Within HSE06, interstitial Cr in diamond cubic Si [Fd-3m] (charge +1, spin 5/2, about Td symmetry, nucleus: Si with 4 Si at 2.35 to 2.36 Å, 4.53 Å from the atom with the most spin, mean of 12 alike) (remark: the isotropic part lacks core polarization) is found to have a ²⁹Si A-tensor principal component of least magnitude of -1.92 MHz, a ²⁹Si A-tensor principal component of second-largest magnitude of -2.05 MHz and a largest-magnitude principal value of the ²⁹Si hyperfine tensor of -2.57 MHz.